Simulation summary

According to r²SCAN+rVV10, GaMg$_{2}$AgTe$_{4}$ (space group I$\bar{4}$2m, #121) has a static relative permittivity ε$_{r}$ screening a point charge of 8.9.

At the DFT-r2SCAN level, Mg3V2O8 (space group Cmce) shows a static relative permittivity ε$_{r}$ screening a point charge of 8.9.

At the DFT-r2SCAN level, CdRb$_{2}$SiSe$_{4}$ (space group I$\bar{4}$2m, #121) shows a static relative permittivity ε$_{r}$ screening a point charge of 7.8.

At the r²SCAN+rVV10 level, In$_{2}$Ba$_{4}$Te$_{2}$Se$_{5}$ (space group P4/mbm, #127) shows a static relative permittivity ε$_{r}$ screening a point charge of 13.6.

According to DFT-r2SCAN, thortveitite-type Sc$_{2}$Ge$_{2}$O$_{7}$ (space group C2/m, #12) has a static relative permittivity ε$_{r}$ screening a point charge of 16.9.

According to DFT-r2SCAN, Sn$_{2}$Cs$_{2}$O$_{3}$ (space group Pnma, #62) has a static relative permittivity ε$_{r}$ screening a point charge of 7.5.

At the r²SCAN+rVV10 level, HfK$_{2}$Se$_{3}$ (space group Cmc2$_{1}$, #36) shows a static relative permittivity ε$_{r}$ screening a point charge of 8.5.

According to DFT-r2SCAN, TaMgLaSrO$_{6}$ (space group Pc, #7) has a static relative permittivity ε$_{r}$ screening a point charge of 24.4.